Calculated properties

1. formation of CoO⁺ by gas-phase elimination of atomic O from the rearranged molecular ion CoO2⁺: ωB97M-V//ωB97X-D3(BJ) (remark: not checked against measurements; unsure, as CCSD(T) disagrees; spin-contaminated; lacks the spin-orbit correction) fragmentation energy at 0 K 3.11 eV
2. MnOBr⁺(g) dissociating from its rearranged geometry to MnBr(g) and O⁺(g): ωB97M-V//ωB97X-D3(BJ) (remark: not checked against measurements; unsure, as CCSD(T) disagrees) fragmentation energy at 0 K 8.34 eV
3. formation of the In(O2CH)2⁻ product ion from gas-phase In(O2CH)3⁻ by O2CH loss: ωB97M-V//ωB97X-D3(BJ) (remark: not checked against measurements) fragmentation energy at 0 K 2.62 eV
4. gas-phase dissociation GaH2(NEtMe)⁻ → GaH2⁻ + NEtMe: ωB97M-V//ωB97X-D3(BJ) (remark: not checked against measurements; the ion is at best metastable) fragmentation energy at 0 K 2.15 eV
5. gas-phase dissociation HfCl4(C2H4)⁺ (in loosely held pieces) → HfCl3(C2H4)⁺ + Cl: ωB97M-V//ωB97X-D3(BJ) (remark: not checked against measurements; DFT may falsely share the charge between the ion's pieces) fragmentation energy at 0 K 1.49 eV
6. gas-phase dissociation W(CO)5(NCMe)⁻ (in loosely held pieces) → W(CO)5⁻ + MeCN, NCMe: acetonitrile: ωB97M-V//ωB97X-D3(BJ) (remark: not checked against measurements) fragmentation energy at 0 K 0.35 eV
7. the gas-phase dissociation AsH2(NH2)⁺ → AsH(NH2) + H⁺: ωB97M-V//ωB97X-D3(BJ) (remark: not checked against measurements) fragmentation energy at 0 K 7.65 eV
8. gas-phase dissociation C2F5CH=CH2⁺ → C2F5⁺ + C2H3, parent molecule: 3,3,4,4,4-pentafluoro-1-butene: ωB97M-V//ωB97X-D3(BJ) (remark: not checked against measurements) fragmentation energy at 0 K 2.89 eV
9. anion dissociation (PHF2⁻ → PHF + F⁻, gas phase): ωB97M-V//ωB97X-D3(BJ) (remark: not checked against measurements; the ion is at best metastable) fragmentation energy at 0 K 1.90 eV
10. anion dissociation (PHF2⁻ → PF2 + H⁻, gas phase): ωB97M-V//ωB97X-D3(BJ) (remark: not checked against measurements; the ion is at best metastable) fragmentation energy at 0 K 2.38 eV
11. SeCl2⁻ formation by gas-phase elimination of atomic O from SeOCl2⁻: ωB97M-V//ωB97X-D3(BJ) (remark: not checked against measurements) fragmentation energy at 0 K 3.99 eV
12. the gas-phase dissociation B(vinyl)⁺ → B + C2H3⁺: ωB97M-V//ωB97X-D3(BJ) (remark: not checked against measurements) fragmentation energy at 0 K 4.26 eV
13. gas-phase dissociation Ti(CH2SiMe3)Cl3⁺ → TiCl3⁺ + CH2SiMe3: ωB97M-V//ωB97X-D3(BJ) (remark: not checked against measurements; the ion is at best metastable) fragmentation energy at 0 K 2.23 eV
14. gas-phase dissociation GeMe(OH)⁻ → GeMe⁻ + OH: ωB97M-V//ωB97X-D3(BJ) (remark: not checked against measurements) fragmentation energy at 0 K 3.90 eV
15. gas-phase dissociation Cu(acac)(CO)⁺ → Cu(acac)⁺ + CO, acac: acetylacetonato: ωB97M-V//ωB97X-D3(BJ) (remark: not checked against measurements; the double hybrid and the other functionals disagree) fragmentation energy at 0 K 1.28 eV
16. the gas-phase dissociation WCl5(NHMe)⁺ → WCl4(NHMe)⁺ + Cl: ωB97M-V//ωB97X-D3(BJ) (remark: not checked against measurements; the ion is at best metastable) fragmentation energy at 0 K 1.20 eV
17. GeCl2⁻ formation by gas-phase elimination of atomic Br from GeCl2Br⁻: ωB97M-V//ωB97X-D3(BJ) (remark: not checked against measurements) fragmentation energy at 0 K 3.71 eV
18. the gas-phase dissociation MoO2Cl2(OMe2)⁺ (in loosely held pieces) → MoOCl2(OMe2)⁺ + O: ωB97M-V//ωB97X-D3(BJ) (remark: not checked against measurements) fragmentation energy at 0 K 3.11 eV
19. ZrS⁻ formation by gas-phase elimination of atomic S from ZrS2⁻: ωB97M-V//ωB97X-D3(BJ) (remark: not checked against measurements) fragmentation energy at 0 K 5.77 eV
20. the gas-phase dissociation CH2BrI⁺ (rearranged) → CH2I + Br⁺: ωB97M-V//ωB97X-D3(BJ) (remark: not checked against measurements) fragmentation energy at 0 K 4.93 eV
21. gas-phase dissociation AlCl2(OtBu)⁻ → AlCl(OtBu) + Cl⁻: ωB97M-V//ωB97X-D3(BJ) (remark: not checked against measurements) fragmentation energy at 0 K 2.33 eV
22. anion dissociation (SnHI2⁻ → SnHI + I⁻, gas phase): ωB97M-V//ωB97X-D3(BJ) (remark: not checked against measurements) fragmentation energy at 0 K 1.72 eV
23. OH⁻ loss from TaCl2(OH)⁻ to form TaCl2 in the gas phase: ωB97M-V//ωB97X-D3(BJ) (remark: not checked against measurements; a ground state's spin is unsure) fragmentation energy at 0 K 4.74 eV
24. gas-phase dissociation Nb(NtBu)Br⁺ → Nb(NtBu)⁺ + Br: ωB97M-V//ωB97X-D3(BJ) (remark: not checked against measurements) fragmentation energy at 0 K 3.57 eV
25. gas-phase dissociation SnMeF2⁺ → SnF2⁺ + CH3: ωB97M-V//ωB97X-D3(BJ) (remark: not checked against measurements) fragmentation energy at 0 K 3.47 eV
26. gas-phase dissociation GaH3(NMe3)⁻ (in loosely held pieces) → GaH2(NMe3) + H⁻: ωB97M-V//ωB97X-D3(BJ) (remark: not checked against measurements; the ion is at best metastable; a dipole-bound anion wouldn't show in this basis) fragmentation energy at 0 K 2.17 eV
27. O2CH⁻ loss from HfCl3(O2CH)⁻ to form HfCl3 in the gas phase: ωB97M-V//ωB97X-D3(BJ) (remark: not checked against measurements) fragmentation energy at 0 K 3.22 eV
28. cleavage of free ScCl3(PH3)⁺ into ScCl3 and PH3 with the charge remaining on ScCl3: ωB97M-V//ωB97X-D3(BJ) (remark: not checked against measurements) fragmentation energy at 0 K 1.77 eV
29. gas-phase dissociation BH3(thf)⁺ → BH3⁺ + THF, thf: tetrahydrofuran: ωB97M-V//ωB97X-D3(BJ) (remark: not checked against measurements) fragmentation energy at 0 K 4.17 eV
30. the gas-phase dissociation Mo(allyl)3⁺ → Mo(allyl)2⁺ + allyl: ωB97M-V//ωB97X-D3(BJ) (remark: not checked against measurements; a ground state's spin is unsure) fragmentation energy at 0 K 2.48 eV
31. gas-phase dissociation YCl3(NCMe)⁺ → YCl3 + MeCN⁺, NCMe: acetonitrile: ωB97M-V//ωB97X-D3(BJ) (remark: not checked against measurements) fragmentation energy at 0 K 3.59 eV
32. gas-phase dissociation Hf(CH2tBu)Cl3⁺ (rearranged) → Hf(CH2tBu)Cl2⁺ (rearranged) + Cl: ωB97M-V//ωB97X-D3(BJ) (remark: not checked against measurements) fragmentation energy at 0 K 2.73 eV